Computed values

HISS run on N dangling bond (backed by two Si) with added H near the interface of Si3N4 on the polar faces of Al0.25Ga0.75N, 2.8 Å inside a-Si3N4, from interface 1, the metal face (0001) of Al0.25Ga0.75N against Si3N4 (remark: one site in one model; a metastable level in HSE06; a lower structure may be missing; the carrier is trapped on other atoms nearby; the same calculation in HSE06 missed its lab check) finished: thermodynamic charge-state transition energy (+1/0) from the valence band top of Al0.25Ga0.75N = 1.11 eV
DD-r²SCAN run on 4H-carborundum, C_{i}–Sc_{Si} center, quasi-cubic Si site, spin moment 0 μB in charge state +3 and 1 μB in charge state +2 (remark: the same atoms are lower as another defect; one charge is never the lowest (negative U); an unsure charge correction; such values missed their lab check) finished: relaxation energy in charge state +3, from the equilibrium geometry of charge state +2 = 0.52 eV, Huang–Rhys factor S for relaxation in charge state +3 from the geometry of charge state +2 = 7.1, effective phonon frequency ħΩ for charge state +3 in the +3/+2 configuration coordinate diagram = 68 meV, relaxation energy in charge state +2, from the equilibrium geometry of charge state +3 = 0.53 eV, Huang–Rhys factor S for relaxation in charge state +2 from the geometry of charge state +3 = 7.1, effective phonon frequency ħΩ for charge state +2 in the +3/+2 configuration coordinate diagram = 68 meV
HSE06 run on N on Si's site with added H near the interface of nitrided SiO2 on Si(001), in the silicon, 7.6 Å away from interface 1 (remark: one site in one model; not checked against measurements) finished: binding energy of H relative to a free H atom (positive if bound), charge state +1 before and after binding = 2.22 eV
r²SCAN+rVV10//rev-vdW-DF2 run on formation of COOH* and H* from HCOOH* on the Mo(110) slab with EtCp preadsorbed at a surface density of 2.3 nm⁻², surface cell area 1.75 nm² (remark: the same calculation in rev-vdW-DF2 missed its lab check on clean surfaces' barriers; the barrier may be far too high, as the path may not begin at the reactant's lowest pose; any barrier to entering the layer is left out) finished: TS energy vs. gas-phase reactant = -1.37 eV
r²SCAN+rVV10 run on pristine GaSb(110) surface, etch step (*Sb)2(*SbF)GaF → the surface without it + GaF(g) (GaF leaving; once the site has reacted with 1 F2), 1.58 nm² surface cell (remark: it's only for a move to another site; the saddle may be that of another motion) finished: change in zero-point energy from initial state to transition state = -0.04 eV
harmonic transition-state theory on rev-vdW-DF2 run on surface reaction CH2CH* → C2H2* + H* over ZrSi2(021), Si-terminated, axes c < a < b (remark: this method missed its lab check on barriers) finished: log10 of the forward rate constant in s⁻¹ at 200 °C = 5.0, log10 of the forward rate constant in s⁻¹ at 300 °C = 6.3, log10 of the forward rate constant in s⁻¹ at 400 °C = 7.3, log10 of the reverse reaction rate per site in s⁻¹ at unit coverages and 300 °C = 6.4
rev-vdW-DF2 run on SiH2Cl adsorbed on Si-terminated NiSi2(111) precovered with 5.2 CH2CHCH2 per nm², 1.15 nm² cell (remark: the surface itself rearranges; the layer has a lower arrangement that the search missed; the search may have missed a lower arrangement of the layer) finished: q_Bader(ads) = -0.13 e, work function change upon adsorption, ΔΦ = 0.29 eV, highest unscaled harmonic adsorbate frequency ω_max = 2251 cm⁻¹
r²SCAN+rVV10 run on unpassivated surface of amorphous Al2O3, etch step CHF3(g) → CF2 (near the surface, with no covalent bond to it) + F (on 1 Al) + H (on 1 O) (CHF3 breaking its C-F bond), 1.11 nm² surface cell (remark: not checked against measurements; one patch of a glass that a learned potential made; other bonds change too) finished: activation energy from the adsorbed state = 0.57 eV, relative TS energy (separated reactants = 0) = -0.08 eV, reverse barrier height = 0.24 eV
r2SCAN run on a-In–Ga–Zn–O with cation ratio In:Ga:Zn = 1:1:2, O atom (bonded to 1 Ga and 2 Zn; 2.93 Å from the defect) at an O vacancy with one H 3.1 Å away (charge -1; as H on metal; the missing O was bonded to 2 Ga and 1 Zn; the metals nearest to the vacant site are In at 1.8 Å, Zn at 2.1 Å, Ga at 2.7 Å, In at 3.0 Å and Ga at 3.1 Å) (remark: such values missed their lab check; a learned potential made the glass; it may ionize in a larger cell; metals trap two of the electrons, and in HSE06 such forms are almost never as stable as charge +1; the sign means little, as η is near 1) finished: nuclear quadrupole coupling constant C_Q of ¹⁷O = -4.23 MHz, quadrupolar asymmetry parameter η_Q = 0.94
r2SCAN run on S_C with added H near the interface of SiO2 on the 4H polytype of SiC, (11-20) face, depth 2.2 Å in 4H-SiC, interface 1 (remark: one site in one model; a metastable level in HSE06; the same calculation in HSE06 missed its lab check) finished: ε(0/-1) − E_VBM, 4H-SiC = 2.23 eV
r²SCAN on HSE06 geometries run on bixbyite yttrium sesquioxide, Fe_{Y}, charge 0, spin 5/2, on the Y site with 6 O at a mean 2.28 Å, about S6 symmetry, nucleus: Fe with 6 O at 2.12 to 2.13 Å, part of the defect and with the most spin (remark: transition-metal guests' couplings missed their lab check; the orbital term is left out, and may be large) finished: ⁵⁷Fe isotropic HFC constant = -16.6 MHz, axial component T of the ⁵⁷Fe hyperfine tensor (A∥ = a_iso + 2T) = -0.09 MHz
HSE06//r²SCAN+rVV10 run on GaN(0001) with 0.75 ML F (relative to top-layer Ga) and 5.7 HF nm⁻² adsorbed, removal of one surface atom as NH3(g), 1.05 nm² surface cell (remark: not checked against measurements; a rebuilt layer, which a real surface needn't reach; an upper bound; the polar slab has an unscreened field) finished: removal energy at the easiest site found, with any ligands taken from the surface = 1.13 eV
PBE0-D3(BJ)//ωB97X-D3(BJ) run on abstraction Al(CH3CH(CH3)O)(CH3)2 + H → Al(CH3CH(CH2)O)(CH3)2 + H2 in the gas phase finished: molar reaction enthalpy Δ_rH at T = 298 K = -0.9 kJ mol⁻¹
HSE06 run on monoclinic gallium sesquioxide, F_{O}–Ca_{Ga} center, minimum-energy configuration at every charge state (remark: the supercell may bias an open shell's anisotropy; not checked against measurements) finished: slope of defect formation energy vs. (001) biaxial tensile strain, charge state +1, Fermi level at VBM = -236 meV/%, strain sensitivity of the charged-state formation energy at the VBM, q = +1, uniaxial tensile stress along [100], signed per unit tensile strain = -51 meV/%
HSE06 on r²SCAN+rVV10 geometries run on non-polar orthorhombic (Pbcn) HfO2 with Al on 6.25% of the cation sites and Nb on 6.25% of the cation sites, clamped to the polar phase's (001) plane at 0% biaxial strain, in its own lowest orientation, one quasi-random Hf28Al2Nb2O64 cell (remark: not checked against measurements) finished: calculated E_gap (counting any defect levels) = 4.9 eV
r²SCAN with HSE06 band edges run on cubic BAs [F-43m], Ca on B's site (remark: not converged with the cell's size; this method missed its lab check) finished: donor level (0/+1) above E_v = 0.37 eV, donor level (0/+1) below E_c = 1.46 eV
ωB97M-V//r²SCAN+rVV10 with a CCSD(T) cluster correction run on otherwise H-saturated diamond(001)-2×1 slab, reaction H(g) + NH2* → NH* + H2(g) (abstraction by a radical) at a surface C atom, adjacent C-H group, surface supercell of 1.01 nm² (remark: not checked against measurements) finished: energy of adsorption before reaction, with negative values for bound states = 0.01 eV, overall reaction energy, from separated reactants to separated products = -0.16 eV, energy of reaction from isolated reactants to adsorbed products, before any product desorbs = -0.23 eV, E_des of the gaseous product = 0.07 eV
PBEsol run on (101) surface of α-cristobalite SiO2 with 4.9 Q³ silanols/nm², band of the bend of OH bonded to Si (mixed with the Si-O stretch of OH bonded to Si; motion of the slab's own bonds; one mode per cell) at the reacting site before the step O-H* + Hf(OEt)4 → O-Hf(OEt)3* + EtOH, cell area 1.6 nm² (remark: such values missed their lab check in r2SCAN+rVV10) finished: harmonic wavenumber = 991 cm⁻¹
rev-vdW-DF2 run on CH3CH2I(ads) → C2H5(ads) + I(ads) on Ru(0001) at a PF3 precoverage of 2.9 nm⁻², surface cell area 1.02 nm² (remark: this method missed its lab check on clean surfaces' barriers; any barrier to entering the layer is left out) finished: TS energy vs. gas-phase reactant = -1.12 eV
ωB97M-V/SMD//B3LYP-D4 run on second intermediate in the aqueous cleavage of the Si-O bond of SiF2-O in the ring SiF2O(SiH2O) (a cluster model of strained SiO2) by H3PO4, 3 further explicit waters, etchant at 1 mol/L, associative path; at this point: adduct finished: Wiberg bond order (WBO) of the silicon–oxygen bond to the leaving group = 0.67, IAO net charge q(Si) of the central atom = 1.97 e, IAO charge on the leaving O = -1.04 e
r2SCAN run on indium zinc oxide (amorphous, 5 In per 1 Zn), O vacancy with one H 2.6 Å away (charge 0; as H on metal; the missing O was bonded to 3 In; the metals nearest to the vacant site are In at 2.0 Å, In at 2.1 Å, In at 2.3 Å, Zn at 3.3 Å and Zn at 3.3 Å) (remark: not checked against measurements; a learned potential made the glass; it may ionize in a larger cell; this form is never the stable one in HSE06) finished: square root of the second central moment of the full EPR spectrum due to In, Ga and H hyperfine interactions = 348.4 mT, overall ESR hyperfine broadening from In, Ga and H nuclei (standard deviation σ, single dominant nucleus excluded) = 49.5 mT, spin participation number divided by the number of atoms in the cell (N ≈ 170) = 0.053
HSE06 run on hafnium zirconate (HfZrO4) [#7], W_{Hf}–Sr_{Hf} center, polar orthorhombic phase, Hf and Zr in alternate (001) planes, charge +1, spin 1/2, about C1 symmetry, nucleus: Zr with 7 O at 2.03 to 2.29 Å, 4.02 Å from the atom with the most spin (remark: this charge is never the stable one) finished: ⁹¹Zr quadrupole coupling constant C_Q = 22.0 MHz, electric field gradient asymmetry parameter = 0.49, site spin magnetisation (Voronoi-cell integration) = 0.008 electrons, s-orbital spin population in the atom's PAW sphere = 0.002 electrons, local p-channel spin population (PAW-sphere projection) = 0.003 electrons, d-projected spin magnetization within the atom's PAW sphere = 0.003 electrons
harmonic transition-state theory on r²SCAN+rVV10//rev-vdW-DF2 run on reaction SiH4* → SiH3* + H* on Ni-terminated δ-Ni2Si(100) (axes b < a < c) precovered with 1.9 (EtCp) per nm², surface cell area 1.57 nm² (remark: the same calculation in rev-vdW-DF2 missed its lab check on clean surfaces' barriers; any barrier to entering the layer is left out) finished: log10(reaction probability per collision from the gas) at 300 °C, site blocking by the layer ignored = 0.0
TASK on r²SCAN geometries run on InGaZnO4:Pb (R3m) at a doping concentration of 7.7×10²⁰ cm⁻³ (6.25% of Ga replaced), ordered uncharged dopants in a crystal with separate gallium and zinc layers, r2SCAN-optimized lattice of the undoped material, spin-orbit effects ignored (remark: not checked against measurements) finished: VBM shift upon doping, with host-core alignment = 0.017 eV, band-unfolding weight of the VBM state = 97 %, atom-projected weight of Pb at the valence band edge E_V = 0.0 %, VB edge exchange splitting (minority spin minus majority spin) = 0.013 eV